Simulation summary

With LDA, we obtain for Mn substituting for Ti in Heusler TiCo2Al [Fm-3m] (1 in 8) (remark: doubtful: it includes the strain energy of another functional's geometry) a substitution energy of 1.52 eV.
With HSE06, we obtain for a W-for-Ti substitution (site 1 of 3) in Ti4Ni3 [R-3] (1-in-16 replacement) a substitution energy of -0.52 eV.
With mBEEF, we obtain for a Pb-for-Al substitution (site 2 of 2) in Ga3Al4N7 [C2/m] (1-in-16 replacement) (remark: doubtful: it includes the strain energy of another functional's geometry) a substitution energy of 8.70 eV.
Calculations on Sc substituting for Sn in kesterite Cu2ZnSnSe4 [I-4] (1 in 5) with optB88-vdW (remark: doubtful: it includes the strain energy of another functional's geometry) yield a substitution energy of -2.79 eV.